Compound; Case; Functional; Bader charge on a single Zr atom at 4.4 Å from the defect centre [e]
baddeleyite (zirconia); magnesium–magnesium defect pair (MgZr–MgZr), charge -2; r2SCAN meta-GGA; 2.65